Calculated properties

Compound & Space group & Case & Theory & Remark & Result \\
\hline
the reaction N2O* → NO* + N* on Ir(111) precovered with 1.9 (Cp) per nm² & - & 1.61 nm² cell & rev-vdW-DF2 & this method missed its lab check on clean surfaces' barriers; the layer has a lower arrangement that the search missed; the barrier may be too high, as the path starts above the reactants' lowest state; counts from the reactant's rearranged layer; the top may be too high, as its layer is in a higher form than the reactant's & transition-state energy relative to the separately adsorbed products 1.75 eV; saddle-point energy with respect to the gaseous reactant -0.16 eV \\
bare TiSi2 (001) substrate (C54 phase) & - & C atom (in C4H10N; bonded to 3 H and C, and to Ti of the surface) of reacted Ta(NtBu)(NEt2)3 (split into C12H29N3Ta (on Si and Ti) and C4H10N (on Si and Ti)), coverage 0.64 per nm² & PBEsol ΔSCF on r2SCAN+rVV10 geometries & not checked against measurements; the thin slab distorts; the surface is metastable, as it has a lower form; other products may be lower & core-level C 1s binding-energy shift (relative to C bonded to 3 H and C in gaseous Ta(NtBu)(NEt2)3, a mean over 6 such atoms, after adding the adsorbate-free surface's work function) -0.97 eV \\
bare GaN(10-10) & - & F atom (bonded to Si, and to Ga of the surface; F-Si 1.76 Å, F-surface Ga 2.04 Å) of intact adsorbed SiF4, coverage 1.01 per nm² & PBEsol ΔSCF on r2SCAN+rVV10 geometries & its lab check passed, but had no case like this; partly dissociated, with a bond stretched by over 18% & F 1s binding energy (referenced to the vacuum level of the adsorbate-free surface, calibrated to one measured line) 691.14 eV \\
low-density a-InGaZnO4 (ρ = 5.24 g/cm³) & - & O atom (neighbours Ga at 2.05 Å (which has 5 O), In at 2.16 Å (5 O), In at 2.21 Å (4 O), In at 2.23 Å (5 O); 2.44 Å from the defect) at an O vacancy (charge 0; the missing O was bonded to 2 In and 1 Ga; nearest metals In at 2.4 Å, In at 2.5 Å, Ga at 3.1 Å, Ga at 3.4 Å and In at 3.5 Å), 1 eV broadening, energy scale calibrated to ZnO's measured peak & r2SCAN with a full core hole & such values missed their lab check; a learned potential made the glass & photon energy at which the O K-edge absorption cross section first reaches 0.25 Mb 531.87 eV; centroid energy of the O K-edge absorption spectrum between 528 and 548 eV 538.27 eV; photon energy of the 1st of 4 absorption maxima at the oxygen K edge 533.7 eV; O K-edge absorption peak energy (2nd of 4 peaks) 537.0 eV; O K-edge XAS peak energy E_peak (3rd of 4) 542.2 eV; oxygen K-edge absorption peak energy (4th of 4 peaks) 546.4 eV \\
a-GaZnO (Ga:Zn = 1:2) & - & Zn atom (bonded to 4 O; 3.29 Å from the defect) at an O vacancy (charge 0; the missing O was bonded to 4 Zn; nearest metals Zn at 1.5 Å, Zn at 1.6 Å, Zn at 1.9 Å, Zn at 2.2 Å and Zn at 3.1 Å) & HSE06 on r2SCAN geometries & such values missed their lab check; a learned potential made the glass; the sign means little, as η is near 1 & C_Q (e²qQ/h) of ⁶⁷Zn 25.7 MHz \\
freestanding (001)-oriented monoclinic Hf0.5Zr0.5O2 (P21/c) thin film with a thickness of 6 cation layers & - & Hf and Zr in alternate planes, 2×1 cell, bare, doped with 2 La for Hf and 1 O vacancy per 53 Å² cell, dopants in the middle layers & r2SCAN+rVV10 & not checked against measurements & avg. effective CN of La 7.1; mean distance from La to its bonded neighbours 2.445 Å; mean QTAIM charge of La 2.16 e; shortest La–La distance 4.80 Å; distance from the O vacancy to the nearest La atom 2.21 Å; average change in bond vectors far from the dopants 0.11 Å \\
a-InGaO (In:Ga = 1:2) & - & In atom (neighbours O at 2.05, 2.06, 2.10, 2.18 and 2.27 Å; nearest metal Ga at 3.25 Å; 2.58 Å from the defect) at interstitial H (charge +1; as a hydroxyl; nearest metals Ga at 2.4 Å, In at 2.6 Å, Ga at 3.1 Å, Ga at 3.2 Å and In at 3.2 Å) & HSE06 ΔSCF on r2SCAN geometries & not checked against measurements; a learned potential made the glass; includes a lasting rearrangement of the glass; without the cell's charged background, about 0.2 eV higher per unit of positive charge & In 3d core-level shift (CLS) from the mean In binding energy in the pristine film 0.32 eV \\
CuAu-I ordered In0.5Ga0.5As & P-4m2, No. 115 & S(As)-V(In) pair, an ordered alloy, in its lowest form at each charge & r²SCAN & not checked against measurements & lowest principal elastic dipole moment at charge -1 and EF = Ev (positive sign: defect expands the lattice) -18.1 eV; second-largest principal value of the elastic dipole tensor Pij at q = -1 with the Fermi level at the valence band edge (positive sign for expansion) -10.2 eV; highest elastic dipole principal value for the defect with charge -1, Fermi level at the top of the valence band (expansion positive) -5.3 eV \\
amorphous In-Zn oxide (In:Zn = 1:1) & - & O atom (bonded to 3 In; 3.49 Å from the defect) at an O vacancy holding one H (charge +1; as H on metal; the missing O was bonded to 3 In and 1 Zn; nearest metals Zn at 1.8 Å, In at 2.2 Å, In at 2.3 Å, In at 2.8 Å and In at 2.9 Å) & r²SCAN & not checked against measurements; a learned potential made the glass; without the cell's charged background, about 0.2 eV higher per unit of positive charge; with the core hole its sign may differ & initial-state contribution to the O 1s binding energy shift from the average over O atoms in the defect-free film -0.15 eV; initial-state ΔBE(O 1s) vs. the same atom without the defect -0.03 eV \\
silicon (100) surface in the 2×1 reconstruction with one fluorine atom at each end of every dimer & - & etch step F(g) → F (on the site's neighbour Si), with the surface's Si-Si parted (the first reaction of F• near the Si-Si back bond of (*Ge)(*Si)(*SiF)SiF; Ge in place of one of the site's Si neighbours), 1.18 nm² cell & r2SCAN+rVV10 & its k-points omit Γ, so the gap may be too wide & slab valence band maximum (VBM) including surface states, relative to vacuum, before reaction -6.74 eV; E_LUMO − E_vac of the slab before reaction -5.31 eV \\
gaseous Ge(dmamp)2 & - & name: bis(1-dimethylamino-2-methyl-2-propoxo)germanium & binary-encounter-Bethe (BEB) theory on Hartree-Fock orbitals with an ωB97M-V threshold & this method missed its lab check & maximum total ionisation cross section by electron impact 41.6 Å² \\
α-Al2O3 & R-3c & Ga on Al's site next to Ga on Al's site, charge -1, spin 1/2, about C1 symmetry, nucleus: O with 3 Al at 1.81 to 1.93 Å, 2.27 Å from the atom with the most spin & HSE & this charge is never the stable one & ¹⁷O Fermi contact term -59.1 MHz; anisotropic ¹⁷O hyperfine coupling constant b (A∥ = a + 2b) -5.81 MHz; electric quadrupole interaction constant eQV_zz/h of O-17 2.39 MHz; asymmetry parameter of the electric-field-gradient (EFG) tensor 0.72; local spin population from Voronoi analysis 0.043 electrons; net s-electron spin within the atom's projector augmented-wave sphere 0.006 electrons \\
otherwise H-covered diamond(110) & - & reaction NH3(g) → NH2* + H* (dissociative adsorption) at two bonded surface atoms (bare C and bare C), 1.07 nm² cell & transition-state theory on RPBE//r2SCAN+rVV10 & r2SCAN+rVV10 missed its lab check on barriers & log10 of the number of barrier crossings per second per free site from the gas at 1 Torr, 700 °C -6.7; log10 of the number of barrier crossings per second per free site from the gas at 1 Torr, 900 °C -5.2; log10 of the number of barrier crossings per second per free site from the gas at 1 Torr, 1100 °C -4.1 \\
H-covered Ge(001)-2×1 & - & reaction SiH3CH3(g) + H* → SiH2CH3* + H2(g) (exchange with a surface group; the two bonds swap partners) at a surface Ge atom, 2.56 nm² cell & rev-vdW-DF2//r2SCAN+rVV10 & not checked against measurements & precursor-state adsorption energy before reaction (negative = bound) -0.24 eV; overall reaction energy, from separated reactants to separated products -0.37 eV; energy change from separated reactants to products still adsorbed on the surface -0.41 eV; desorption energy of the volatile product 0.04 eV \\
zircon-type ZrSiO4 & - & P(Si)-V(O) pair, charge 0, spin 1/2, about Cs symmetry, nucleus: P with 3 O at 1.60 to 1.63 Å, part of the defect, 3.08 Å from the atom with the most spin & DD-PBE0 on HSE06 geometries & the isotropic part lacks core polarization & isotropic component of the phosphorus-31 hyperfine tensor 952 MHz; ³¹P anisotropic hyperfine coupling constant b (A∥ = a + 2b) 22.9 MHz \\
a single Ag adatom at a close-packed step of Ta(110) & - & - & GGA-PBEsol & - & adatom energy at the step bottom relative to the terrace -0.287 eV \\
the gas-phase abstraction Ta((CH3)3CN)(N(CH3)2)3 + CH3 → Ta((CH3)3CN)(CH3NCH2)(N(CH3)2)2 + CH4 & - & - & ωB97M-V//ωB97X-D3(BJ) & this method missed its lab check on activation energies & doublet TS enthalpy relative to isolated reactants (T = 298 K) 34.5 kJ/mol \\
decomposition step of surface-bound cyclic C(O)CHCH2CHCHCHCHCH to cyclic CCHCH2CHCHCHCHCH plus adsorbed O on Rh(100) & - & - & r2SCAN+rVV10//rev-vdW-DF2 & not checked against measurements & reaction energy relative to isolated adsorbed species, without coadsorbate interactions 0.40 eV \\
Y3Al5O12 garnet & - & Re(Y) defect & HSE & spin-orbit coupling matters here, and is left out; less sure for a partly filled d or f shell; the host's gap may be too narrow & E(-/0) - E_VBM 4.82 eV; E_CBM - E(-/0) 1.47 eV; E(2-/-) - E_VBM 5.78 eV; E_CBM - E(2-/-) 0.50 eV \\
GaAs & F-43m & Mn on Ga's site at the As core of the perfect 60° dislocation, Burgers vector 1/2⟨110⟩, line along ⟨110⟩, glide plane (111), core structure: glide set, with a 5/7 ring and a single period, one defect per 16.0 Å of line & r²SCAN & not checked against measurements & bulk defect level (0/-1) above Ev 0.11 eV \\
zinc-blende InP & F-43m, No. 216 & P(In)-P(In) pair, charge -1, spin 1/2, about C1 symmetry, nucleus: P with 3 P at 2.22 to 2.26 Å, part of the defect, 4.81 Å from the atom with the most spin & DD-PBE0 on HSE06 geometries & this charge is never the stable one & local spin population from Voronoi analysis 0.004 electrons \\
supported Fe_6 cluster on 1L HfS2 (1T polytype) & - & unreacted with the surface & rev-vdW-DF2 & the same calculation in r2SCAN+rVV10 missed its lab check; rests on an intact structure that is metastable against reacting with the surface; its magnetic state differs between methods; the flat form isn't level & energy change on going from the flat-lying to the heaped or upright form -0.09 eV \\
Pd & Fm-3m & Br trapped at a vacancy, Br next to 12 Pd, including the vacancy's formation, Br taken from Br2 gas & r2SCAN+rVV10 on rescaled r2SCAN geometries & not checked against measurements; run without spin, though r2SCAN would give the crystal moments & dissolution energy neglecting zero-point vibrations 1.00 eV; ΔE_sol (with r2SCAN ZPE correction) 1.00 eV \\
adsorbate-free Cu (100) facet & - & surface Cu atom (bonded to 8 Cu, and to O of the adsorbate; 0.1 Å above the adsorbate-free surface's top heavy atom) beside intact adsorbed HCOOH, coverage 0.99 per nm² & RPBE ΔSCF on r2SCAN+rVV10 geometries & - & EB(Cu 2p3/2) (EF = 0, calibrated to one experimental line) 932.39 eV; ΔEB(Cu 2p3/2) relative to the substrate line -0.42 eV \\
clean (10-10) surface of AlN & - & adsorbed product of the step ZnEt2 → ZnEt* + Et*, coverage 1.08 per nm² & r2SCAN on r2SCAN+rVV10 geometries & the product may have lower forms & adsorption-induced vacuum level shift ΔE_vac (relative to the surface without adsorbate) -0.43 eV \\
product complex of the gas-phase abstraction Ru(EtCp)2 + F → Ru(cyclo[C(CHCH3)CHCHCHCH])(EtCp) + HF & - & doublet & r2SCAN-D4//ωB97X-D3(BJ) & not checked against measurements & H − H(separated reactants) at 298 K -238.7 kJ/mol \\
wurtzite ZnO & P6_3mc, No. 186 & V(O)-V(Zn) pair, net spin 1 μB at charge +1 and 0 μB at charge 0 & HSE & such values missed their lab check & emission FWHM at 0 K for electron capture in charge state +1 0.44 eV \\
Al(C2H5)3 adsorbed on (110)-oriented, Al/Co-terminated CoAl after predeposition of 14.3 Al atoms per nm² & - & 0.91 nm² cell & rev-vdW-DF2 & this method missed its lab check on clean surfaces; an adsorbed state may be short-lived; it may split as it lands & E_ads (negative if bound) -1.66 eV; shift in adsorption energy vs. the clean surface (positive if weaker) 0.04 eV \\
a-InZnO (In:Zn = 1:2) & - & O atom (bonded to 3 In and 1 Zn; to 2 In and 2 Zn without the defect; 1.91 Å from the defect) at an O vacancy holding two H (charge 0; as two H on metals; the missing O was bonded to 1 In and 3 Zn; nearest metals Zn at 1.8 Å, In at 1.8 Å, Zn at 2.2 Å, Zn at 2.7 Å and In at 3.2 Å) & r²SCAN & not checked against measurements; a learned potential made the glass; with the core hole its sign may differ & initial-state contribution to the O 1s binding energy shift from the average over O atoms in the defect-free film 0.07 eV; initial-state ΔBE(O 1s) vs. the same atom without the defect 0.20 eV \\
amorphous In-Ga-Zn oxide (In:Ga:Zn = 1:4:1) & - & O atom (neighbours Ga at 1.86 Å (which has 5 O), Ga at 2.05 Å (5 O), In at 2.13 Å (5 O); 1.92 Å from the defect) at an O vacancy (charge +2; the missing O was bonded to 3 Ga; nearest metals Ga at 1.8 Å, Ga at 2.1 Å, Ga at 2.3 Å, In at 2.8 Å and Ga at 3.3 Å) & r2SCAN with a full core hole & such values missed their lab check; a learned potential made the glass; includes a lasting rearrangement of the glass & defect-induced shift of the same atom's O K-edge onset 0.57 eV; O K-edge absorption centroid shift relative to the same atom without the defect 0.23 eV \\
(10-14) facet of MnCl2 & - & reaction Mn(PEt3)* + PEt3(g) → Mn(PEt3)2* at a top Mn atom (originally bonded to 5 Cl), 1.58 nm² cell & HSE06-D3(BJ)//r2SCAN+rVV10 & not checked against measurements; a state may be metastable & ΔE_uptake of the ligand -0.54 eV \\
monoclinic HfO2 & P21/c & Sc on Hf's site next to Y on Hf's site, charge -1, spin 1/2, about C1 symmetry, nucleus: Hf with 7 O at 2.02 to 2.21 Å, 2.17 Å from the atom with the most spin & HSE & this charge is never the stable one; the isotropic part lacks core polarization & isotropic component of the ¹⁷⁷Hf hyperfine tensor -17.6 MHz; axial part (A∥ − A_iso)/2 of the ¹⁷⁷Hf hyperfine tensor -0.75 MHz \\